We ran r²SCAN on monoclinic RbKMoCl$_{4}$Br$_{2}$ (C2) (+2.4% uniaxial deformation along [001]) and found that its distance from Rb to its farthest first-shell neighbor is 3.741 Å and its mean ε$_{trans}$ is -0.716 %. We ran r²SCAN on orthorhombic Rb$_{2}$WClI$_{2}$Br$_{3}$ (Fmm2) (-0.5% uniaxial deformation along [100]) and found that its distance from Rb to its farthest first-shell neighbor is 3.884 Å. When monoclinic Rb$_{4}$Te$_{3}$Se (Pm) (under biaxial strain of -1.5% in the (001) plane) is calculated with HSE06, the distance from Rb to its farthest first-shell neighbor is 4.141 Å and the ε$_{⊥}$ (normal to the (001) plane) is 1.098 %. When CsRb3P2Br10 (Pmm2) (at 1 GPa) is calculated with HSE06, the distance from Rb to its farthest first-shell neighbor is 3.877 Å and the relative volume change is -8.059 %. We ran HSE06 on orthorhombic CsRb$_{2}$CdF$_{5}$ (Immm) (under biaxial strain of -2.25% in the (100) plane) and found that its distance from Rb to its farthest first-shell neighbor is 2.943 Å and its ε$_{⊥}$ (normal to the (100) plane) is 1.363 %. We ran HSE06 on monoclinic RbAlP (C2/m) (-1.6% uniaxial deformation along [010]) and found that its distance from Rb to its farthest first-shell neighbor is 3.978 Å and its mean ε$_{trans}$ is 0.351 %. When orthorhombic Rb$_{2}$Pt$_{3}$S$_{4}$ (Fmmm) (under biaxial strain of -1% in the (001) plane) is calculated with PBEsol, the distance from Rb to its farthest first-shell neighbor is 4.525 Å and the ε$_{⊥}$ (normal to the (001) plane) is 1.085 %. We ran HSE06 on orthorhombic RbNa$_{5}$As$_{2}$ (Immm) and found that its distance from Rb to its farthest first-shell neighbor is 3.836 Å. When RbSc5Te4Se4 (Cm) (+1.2% biaxial strain in the (001) plane) is calculated with r²SCAN, the distance from Rb to its farthest first-shell neighbor is 4.311 Å and the ε$_{⊥}$ (normal to the (001) plane) is -0.853 %. When orthorhombic Cs$_{3}$RbOI$_{2}$ (Immm) (under biaxial strain of +2% in the (001) plane) is calculated with HSE06, the distance from Rb to its farthest first-shell neighbor is 2.925 Å and the ε$_{⊥}$ (normal to the (001) plane) is -1.089 %. When RbAuSe (Cmcm) (-2% biaxial strain in the (001) plane) is calculated with PBEsol, the distance from Rb to its farthest first-shell neighbor is 4.080 Å and the ε$_{⊥}$ (normal to the (001) plane) is 1.979 %.